First-principles data

We ran r2SCAN on Hf6Nb30C36O in #115 (no spin) and found that its density is 8.58 g/cm³, its cohesive energy is 7.64 eV/atom and its states at Fermi level is 0.304 per eV per atom.
When ZrTe4 in #11 is calculated with r2SCAN, the density is 5.58 g/cm³, the energy above competing phases is 13 meV/atom and the cohesive energy is 3.62 eV/atom.
When RhSnS in P21/c is calculated with r2SCAN, the density is 7.49 g/cm³, the energy above competing phases is -5 meV/atom and the cohesive energy is 4.49 eV/atom.
We ran r2SCAN on Nb6IrAu in Pm-3 and found that its density is 11.31 g/cm³, its energy above competing phases is 2 meV/atom, its cohesive energy is 6.42 eV/atom and its states at Fermi level is 0.80 per eV per atom.